According to LC-ωPBE-D3(BJ)/SMD//B3LYP-D4, wet cleavage of the Si-O bond of Si(CF3)(OH)2-OSiH3 by water, no added acid or base (cluster model of a low-k film or silane monolayer) (associative reaction in pure water with 3 more waters included explicitly) (remark: this method missed its lab check; the change with temperature is unreliable) has a log10 of the Eyring rate per bond in s⁻¹ (80 °C, in pure water) of 4.7 and a log10 of the Eyring rate per bond in s⁻¹ (160 °C, in pure water) of 4.5.

According to ωB97M-V/C-PCM//B3LYP-D4, the aqueous cleavage of the Si-Si bond of Si(OH)-Si at a corner of a ten-atom cage cut from silicon and capped with H, as on a (111) face (a cluster model of silicon) by acid hydrolysis with H3O⁺ (3 more waters included explicitly, 1 mol dm⁻³ etchant, proceeds directly with no adduct) (remark: this method missed its lab check; the change with temperature is unreliable; probably too high, as the hydronium must stay beside the bond) has a log10 of the Eyring rate per bond in s⁻¹ (80 °C, 1 mol/L of etchant) of -15.1 and a log10 of the Eyring rate per bond in s⁻¹ (160 °C, 1 mol/L of etchant) of -12.0.

At the LC-ωPBE-D3(BJ)/SMD//B3LYP-D4 level, HOCl oxidation of the Si–H bond of the Si model cluster Si(SiH3)3–H in water (one-step oxidation pathway at c_etchant = 1 M, model with 3 additional explicit H₂O) (remark: this method missed its lab check; only the oxidant's O transfer was searched, and its Cl transfer may be much faster) shows a log10 of the Eyring rate per bond in s⁻¹ (25 °C, 1 mol/L of etchant) of -15.9.

According to LC-ωPBE-D3(BJ)/SMD//B3LYP-D4, the Si-Si bond of the SiGe cluster model Si(OH)3-Si(GeH3)3 undergoing oxidation by HO2⁻ in aqueous solution (1 M etchant, +3 explicit H2O, multi-step oxidation) (remark: this method missed its lab check; the change with temperature is unreliable) has a log10 of the Eyring rate per bond in s⁻¹ (80 °C, 1 mol/L of etchant) of 2.4.

At the ωB97M-V/C-PCM//B3LYP-D4 level, H3PO4-mediated hydrolytic Ge–Ge scission of GeH(GeH3)(OH)-GeH3, a cluster model for germanium, in water (3 more waters included explicitly, 1 mol dm⁻³ etchant, proceeds directly with no adduct) (remark: this method missed its lab check; the change with temperature is unreliable; ωB97M-V's barriers for Ge and SiGe are far above those from measured etch rates) shows a log10 of the Eyring rate per bond in s⁻¹ (80 °C, 1 mol/L of etchant) of -13.4 and a log10 of the Eyring rate per bond in s⁻¹ (160 °C, 1 mol/L of etchant) of -10.5.

According to PBE0-D3(BJ)/SMD//B3LYP-D4, aqueous Si-Br bond breaking on post-halogen-etch Si (SiH2(SiH3)-Br cluster) with HF as the attacking species (associative attack at 1 molar etchant, with 3 more water molecules included explicitly) (remark: this method missed its lab check; the change with temperature is unreliable; rough, as its top isn't a saddle) has a log10 of the Eyring rate per bond in s⁻¹ (80 °C, 1 mol/L of etchant) of 7.0.

According to r2SCAN-D4/SMD//B3LYP-D4, the aqueous cleavage of the Si-O bond of Si(OH)2-O in the ring Si(OH)2O(SiH2O) (a cluster model of strained SiO2) by HO2⁻ (keeping its O-O bond) (associative attack at 1 molar etchant, with 3 more water molecules included explicitly) (remark: this method missed its lab check; the change with temperature is unreliable; another of the molecules may react from a side branch more easily) has a log10 of the Eyring rate per bond in s⁻¹ (80 °C, 1 mol/L of etchant) of 8.2.

At the r2SCAN-D4/SMD//B3LYP-D4 level, aqueous-phase Si–H scission by HF2⁻ in the Si(SiH3)3-H cluster model of Si (A-type (associative) path, +1 explicit H2O, 1 M etchant) (remark: this method missed its lab check; the change with temperature is unreliable; rough, as its top isn't a saddle; with so few waters the barrier may be far off) shows a log10 of the Eyring rate per bond in s⁻¹ (80 °C, 1 mol/L of etchant) of -1.3.